At the HSE06+D3(BJ) level, Hf2TiSe3S3 (P1) (at 1.5 GPa) shows a theoretical smallest valence-to-conduction band gap at the same k-point of 1.363 eV.

At the r2SCAN level, ordered MoTa0.5Nb0.5C2 (Pmmm, no. 47) shows an atomic volume of 10.8 Å3/atom.

According to PBEsol, NbW2VSi8 (P4/mmm, no. 123) has an elastic stiffness c33 of 486.6 GPa, an elastic stiffness c44 of 211.3 GPa, a Poisson's ratio (Voigt–Reuss–Hill average) of 0.176, a longitudinal wave velocity of the polycrystalline aggregate of 7.574 km/s, a transverse acoustic velocity v_T in polycrystalline form of 4.750 km/s and an elastic Debye temperature θ_D of 655.3 K.

At the HSE06 level, Zn2CuGe (Pmm2, no. 25) shows an electronic density of states near the Fermi level (within about 0.2 eV) of 0.239 states/eV per atom and an average band velocity magnitude at E_F of 10.31 10⁵ m/s.

At the r²SCAN+D3(BJ)-ATM level, Sr4Po3S (Pm-3m, no. 221) (remark: without LO-TO splitting) shows an ω_max(Γ) of 140 cm⁻¹.

At the r2SCAN level, Ga3AlN2Sb2 (Pmm2) shows an electronic density of states near the Fermi level (within about 0.2 eV) of 0.252 states/eV per atom.

According to r²SCAN+D3(BJ)+SOC, ordered Ga0.4Al0.6As (I-4m2, no. 119) has an atomic volume of 22.5 Å3/atom.

According to PET-OMAD-S (machine-learned potential), Al2Ga5P4As3 (R3m, no. 160) has an atomic volume of 21.3 Å3/atom.